First-principles data

| Formula | Space group | System | Theory | Remark | Electronic DOS in a window of about ±0.4 eV centered on the Fermi energy [states/eV per atom] |
|---|---|---|---|---|---|
| Sc<sub>3</sub>AuIn<sub>2</sub> | P4/mmm | indium-site zinc, sublattice concentration 1/8 | r²SCAN+SOC | - | 0.739 |
| HfNb<sub>2</sub>CN<sub>2</sub> | I4mm | - | r²SCAN+SOC | - | 0.277 |
| NbSn<sub>4</sub>S<sub>8</sub>Se<sub>2</sub> | P-3m1 | selenium-site bismuth, sublattice concentration 1/6 | r²SCAN+rVV10 | doubtful: the cells may differ in a second way, such as a distortion that only some of them made, so their differences needn't come from the stated change | 0.168 |
| Pt<sub>2</sub>Ni<sub>2</sub>GeSi | P4mm | nickel-site cobalt, sublattice concentration 1/8 | r2SCAN | - | 0.221 |